α-cristobalite SiO2(101) with a single-silanol density of 4.9 nm⁻², reaction O-WCl5* + H2O → O-WCl4(OH)* + HCl (co-reactant's ligand exchange; following O-H* + WCl6 → O-WCl5* + HCl; the grafted W is bonded to one O of the surface), 1.63 nm² cell; HSE06-D3(BJ)//r2SCAN+rVV10; theoretical thin-slab band gap including surface states before the reaction: 3.15 eV; slab HOMO energy vs. vacuum before reaction: -8.95 eV; slab ε_LUMO referenced to the vacuum level (before reaction): -5.79 eV; theoretical band gap of the thin slab after the reaction step (surface states included, any gas-phase product removed): 3.43 eV; vacuum-aligned highest occupied eigenvalue of the slab in the final state without any gas-phase product: -8.52 eV; position of the reacted slab's lowest empty electronic state relative to E_vac after release of any product gas: -5.09 eV
clean (10-10) surface of GaN, reaction Ga(CH3)3(g) → Ga(CH3)2* + CH3* (dissociative adsorption; Ga(CH3)2 goes to the N atom and CH3 to the Ga atom) at two top atoms that face each other across a trough (bare Ga and bare N), 1.32 nm² cell; rev-vdW-DF2//r2SCAN+rVV10 (remark: not checked against measurements); pre-reaction adsorption energy, negative when bound: -1.35 eV; energy of the product relative to the separated reactants: -1.73 eV
cubic nickel monoaluminide (space group Pm-3m), tantalum atoms randomly occupying aluminum lattice sites, 6.1 per 100 lattice sites, or 12% of the Al sites, begun with parallel moments; PBEsol; d_min(Ta–Ta): 2.77 Å; smallest separation between any tantalum atom and its nearest aluminum neighbour: 2.84 Å; smallest separation between any tantalum atom and its nearest nickel neighbour: 2.47 Å; d_min(Al–Al): 2.78 Å; smallest separation between any aluminum atom and its nearest nickel neighbour: 2.40 Å; d_min(Ni–Ni): 2.68 Å
HfS2:N (space group P-3m1) with N substituting 5.56% of S, [N_S] = 1.7×10²¹ cm⁻³, bulk layered crystal, periodic array of neutral dopants, at the undoped r2SCAN+rVV10 lattice, no spin-orbit coupling; r2SCAN on r2SCAN+rVV10 geometries (remark: not checked against measurements); distance of EF below the VB edge: 0.226 eV; depth of EF below the CB edge: 1.878 eV